Simulation summary

Crystal & Symmetry & Case & Theory & Remark & Result \\
\hline
MoCr$_{4}$Ta$_{5}$ & P4/mmm & - & PBEsol & - & K$_{0}$ 238 GPa \\
Mg4BC & P-3m1 & P-3m1 order with 100% unlike pairs & PET-OMat-S (machine-learned potential) & - & formation energy 0.1 eV per atom \\
Hf$_{4}$SiC$_{5}$ & R3m & - & rev-vdW-DF2 & - & formation energy 0.2 eV per atom \\
C$_{3}$H$_{5}$NTe$_{2}$ & P$\bar{1}$ & at a pressure of 4 GPa & MACE-MPA-0+D3(BJ) (machine-learned potential) & - & cell volume per atom 11 Å³/atom \\
CdLi$_{4}$N$_{2}$ & C2/m & +2.4% (0001) biaxial strain & MN15-L & - & optical absorption threshold at 10 per micron 2.170 eV; reflectance at 589 nm 29.46 %; n at 589 nm 3.328; n at 193 nm 1.384; extinction coefficient at 193 nm 1.109 \\
NbTa$_{5}$ & P$\bar{3}$m1 & +1.5% [0001] uniaxial strain, lateral dimensions fixed & SevenNet-l3i5 (machine-learned potential) & - & E$_{strained}$ − E$_{unstrained}$ 2.580 meV per atom; σ$_{uniaxial}$ (tensile > 0) 2.958 GPa \\
Hf$_{3}$GeO$_{8}$ & I$\bar{4}$2m & at the lattice parameters of Hf$_{3}$SiO$_{8}$ & r2SCAN & - & C33 386.2 GPa; C44 27.60 GPa; ν$_{VRH}$ 0.379; longitudinal sound velocity v$_{l}$ (polycrystalline) 5.949 km s⁻¹; transverse sound velocity v$_{t}$ of the polycrystalline aggregate 2.623 km s⁻¹; θ$_{D}$ from elastic constants 401.8 K \\
Sc5Tl3 & P4/mmm & - & MACE-MPA-0 (machine-learned potential) & doubtful: it relaxed to a cell whose proportions differ from the given one's by over 8% & formation energy -0.2 eV per atom \\